First-principles data

At the r2SCAN meta-GGA level, the Ti4GeC2Bi (11-20) surface (P-6m2, No. 187) (4.7 Å film) shows a work function of 3.79 eV.